Simulation summary

a hydrogen-like model (on r²SCAN+rVV10's band mass) gives the point defect V_{Ge} in GeOSr3 (space group Pnma) (remark: a hydrogen-like estimate) a donor ionisation energy EC − ED calculated with DD-RSH-CAM of 0.00 eV and a distance of the deepest charge transition level from the closer band edge, calculated with DD-RSH-CAM of 0.02 eV.